HfO₂:(Sc,Nb) in the polar Pca2₁ phase, on 6.25% and 6.25% of cation sites respectively, fully relaxed Hf₂₈Sc₂Nb₂O₆₄ supercell, one special quasi-random structure
functional: HSE06
remark: not checked against measurements
a-axis lattice constant: 5.239 Å
b-axis lattice parameter: 5.020 Å
c lattice parameter: 5.052 Å

Ca-doped wurtzite ZnO with Ca on 33.3% of cation sites, fully relaxed Zn₃₂Ca₁₆O₄₈ supercell, one special quasi-random structure
functional: PBEsol
remark: not checked against measurements
a-axis lattice constant: 3.416 Å
c lattice parameter: 5.235 Å

wurtzite Al₀.₃₃₃Sc₀.₃₃₃Ga₀.₃₃₃N, 180° domain wall, (112̄0) wall plane, armchair inversion domain boundary, single random configuration of 240 sites
functional: r²SCAN+rVV10
single-domain lattice parameter a: 3.277 Å
unit-cell edge c of a single domain: 5.110 Å

Be-doped zinc-blende ZnO (33.3% of cations replaced), fully relaxed Zn₃₂Be₁₆O₄₈ supercell, one special quasi-random structure
functional: r2SCAN
remark: not checked against measurements
a-axis lattice constant: 4.294 Å

(Al + Ta)-doped rutile TiO₂ (8-f.u. cell, Ti sites substituted with 1 Al and 1 Ta), epitaxial (110) film at a biaxial strain of -2%, most stable of the arrangements tested, Cm phase, in the ideal rutile frame with a ≤ b
functional: LDA
remark: not checked against measurements; for one orientation of the dopants
a-axis lattice constant: 4.531 Å
unit cell parameter b: 4.531 Å
unit cell parameter c: 2.870 Å
volume per formula unit: 29.46 Å³
largest cell-angle deviation Δθ_max from 90°: 1.5 degrees

rutile TiO2 with 2 In for Ti and 1 Mo for Ti in 8 formula units, lowest arrangement found, stress-free, space group Imm2, the ideal rutile cell's axes a ≤ b
functional: LDA
remark: not checked against measurements
a-axis lattice constant: 4.670 Å
unit cell parameter b: 4.670 Å
unit cell parameter c: 3.022 Å
volume per formula unit: 32.92 Å³
largest cell-angle deviation Δθ_max from 90°: 2.3 degrees

orthorhombic Pca2₁ ZrO₂, fully relaxed cell
functional: PBEsol
a-axis lattice constant: 5.257 Å
b-axis lattice parameter: 5.051 Å
c lattice parameter: 5.071 Å

GaN with 16.7% cation-site B doping in the layered-hexagonal (h-BN-type) phase, layers held planar, lattice-matched in plane to wurtzite (0001), biaxially strained by -3%, one SQS supercell (Ga₄₀B₈N₄₈)
functional: LDA
remark: not checked against measurements
a-axis lattice constant: 2.957 Å
c lattice parameter: 5.917 Å

layered hexagonal (held flat) AlN with In on 50% of the cation sites, stress-free, one quasi-random Al24In24N48 cell
functional: PBEsol
remark: not checked against measurements
a-axis lattice constant: 3.506 Å
c lattice parameter: 4.619 Å

polar orthorhombic Hf₀.₅Zr₀.₅O₂ doped with 3.12% Ca (cation-site basis) with both compensating (1.56%) and uncompensated (1.56%) vacancies on the O sites, fully relaxed Zr₁₆Hf₁₅CaO₆₂ supercell, one special quasi-random structure
functional: PBEsol
remark: not checked against measurements
a-axis lattice constant: 5.225 Å
b-axis lattice parameter: 5.043 Å
c lattice parameter: 5.075 Å

Pca2_1 ZrO₂:(Gd,Ti) with 12.5% Gd and 6.25% Ti on the cation sublattice and 3.12% charge-compensating V_O on the O sublattice, fully relaxed Zr₂₆Gd₄Ti₂O₆₂ supercell, one special quasi-random structure
functional: PBEsol
remark: not checked against measurements; the polar phase is strongly distorted
a-axis lattice constant: 5.226 Å
b-axis lattice parameter: 5.105 Å
c lattice parameter: 5.108 Å

layered hexagonal (held flat) Al0.75Sc0.25N with La on 8.33% of the cation sites, stress-free, one quasi-random Al32Sc12La4N48 cell
functional: PBEsol
remark: not checked against measurements
a-axis lattice constant: 3.496 Å
c lattice parameter: 4.349 Å

B-doped zinc-blende GaN (20.8% of cations replaced), fully relaxed Ga₃₈B₁₀N₄₈ supercell, one special quasi-random structure
functional: r²SCAN+rVV10
remark: not checked against measurements
a-axis lattice constant: 4.314 Å

wurtzite AlN alloyed with Mg and Hf at 8.33% and 8.33% of the cation sites, respectively, (0001) film, biaxial strain ε = -3%, one quasi-random cation arrangement in an Al₄₀Mg₄Hf₄N₄₈ cell
functional: r²SCAN+rVV10
remark: not checked against measurements
a-axis lattice constant: 3.076 Å
c lattice parameter: 5.105 Å

Lu-doped zinc-blende Al₀.₆₇Sc₀.₃₃N (2.08% of cations replaced), fully relaxed Al₃₁Sc₁₆LuN₄₈ supercell, one special quasi-random structure
functional: r²SCAN+rVV10
remark: not checked against measurements
a-axis lattice constant: 4.546 Å

wurtzite GaN with Sc on 50% of the cation sites, (0001) film at -1% biaxial strain, one quasi-random Ga24Sc24N48 cell
functional: r2SCAN
remark: not checked against measurements
a-axis lattice constant: 3.350 Å
c lattice parameter: 5.214 Å

zinc blende GaN with Be on 12.5% of the cation sites and compensating vacancies on 4.17% of the N sites, stress-free, one quasi-random Ga42Be6N46 cell
functional: PBEsol
remark: not checked against measurements
a-axis lattice constant: 4.457 Å

(Mg, Nb) co-doped layered hexagonal GaN with 8.33% Mg and 4.17% Nb on the cation sites, layers held flat, fully relaxed Ga₄₂Mg₄Nb₂N₄₈ supercell, one special quasi-random structure
functional: r²SCAN+rVV10
remark: not checked against measurements
a-axis lattice constant: 3.334 Å
c lattice parameter: 4.665 Å

(La, F) co-doped anatase TiO₂ (1 La_Ti + 1 F_O in 8 f.u.), most stable of the configurations considered, cell and ions relaxed without stress, Cm (No. 8), a ≤ b along the ideal anatase axes
functional: r²SCAN+rVV10
remark: not checked against measurements; functionals give different space groups
a-axis lattice constant: 3.770 Å
unit cell parameter b: 3.776 Å
unit cell parameter c: 10.361 Å
volume per formula unit: 36.87 Å³
largest cell-angle deviation Δθ_max from 90°: 1.5 degrees

tungsten nickel phosphide (WNiP₂) (P6₃/mmc)
functional: r2SCAN
cell parameter a: 3.332 Å
unit-cell parameter c: 11.169 Å

wurtzite AlN alloyed with Ca and Zr at 16.7% and 16.7% of the cation sites, respectively, (0001) film, biaxial strain ε = 0%, one quasi-random cation arrangement in an Al₃₂Ca₈Zr₈N₄₈ cell
functional: LDA
remark: not checked against measurements
a-axis lattice constant: 3.285 Å
c lattice parameter: 5.085 Å

perovskite modification of SrTiO₃, (001) film at +0.5% biaxial strain, space group Ima2, pseudocubic axes a ≤ b
functional: PBEsol
remark: not checked against measurements; its symmetry isn't settled
a-axis lattice constant: 3.912 Å
unit cell parameter b: 3.912 Å
unit cell parameter c: 3.870 Å
volume per formula unit: 59.23 Å³
mean metal–anion–metal bridging angle between octahedra: 170.2 degrees

rock salt AlN with Be on 16.7% of the cation sites and Hf on 16.7% of the cation sites, stress-free, one quasi-random Al32Be8Hf8N48 cell
functional: LDA
remark: not checked against measurements
a-axis lattice constant: 4.113 Å

GaN with 4.17% cation-site B doping in the layered-hexagonal (h-BN-type) phase, layers held planar, lattice-matched in plane to wurtzite (0001), biaxially strained by +2%, one SQS supercell (Ga₄₆B₂N₄₈)
functional: r²SCAN+rVV10
remark: not checked against measurements
a-axis lattice constant: 3.214 Å
c lattice parameter: 4.949 Å